First-principles data

NiTi (#11)
functional: r²SCAN
minimum first-shell coordination distance d_min of Ti: 2.518 angstrom
largest Ti–ligand distance in the first coordination shell: 2.580 angstrom

TiSe₃ (titanium triselenide) (#11)
functional: r2SCAN+D3(BJ)
minimum first-shell coordination distance d_min of Ti: 2.588 angstrom
largest Ti–ligand distance in the first coordination shell: 2.841 angstrom

ordered Zr₀.₅Ti₀.₅Te₂ (#10)
functional: r2SCAN+D3(BJ)
minimum first-shell coordination distance d_min of Ti: 2.786 angstrom
largest Ti–ligand distance in the first coordination shell: 2.798 angstrom